Simulation summary

Crystal, Space group, System, Theory, Result, lab value
ZnMg4Se2Te3, C2/m, -, DFT-r2SCAN, D_calc 4.843 g/cm³; mean distance to the closest neighbouring atom 2.668 Å; a-axis lattice constant 13.64 Å; b-axis lattice constant 4.109 Å; length of lattice vector c 10.04 Å; β angle of the conventional unit cell 121.0 °, -
Cs2HgTe2, C2/m, -, DFT-PBEsol, D_calc 4.857 g/cm³; mean distance to the closest neighbouring atom 3.120 Å; a-axis lattice constant 16.77 Å; b-axis lattice constant 5.871 Å; length of lattice vector c 5.058 Å; β angle of the conventional unit cell 97.67 °, -
ullmannite-type IrBiS, -, -1.2% uniaxial strain along [001], DFT-HSE06, D_calc 12.49 g/cm³; mean distance to the closest neighbouring atom 2.490 Å; min. S–1NN distance 2.431 Å; first-shell S bond distance (max.) 2.607 Å; avg. transverse strain εT 0.244 %, "unstrained IrBiS (pyrite type, P213): density 12.41 g/cm³ (298 K, ordered, X-ray density)"
La₂Zr₂SiO₉, "C2/m, #12", -, DFT-r2SCAN, D_calc 5.423 g/cm³; mean distance to the closest neighbouring atom 1.934 Å; a-axis lattice constant 17.46 Å; b-axis lattice constant 6.103 Å; length of lattice vector c 7.803 Å; β angle of the conventional unit cell 111.3 °, -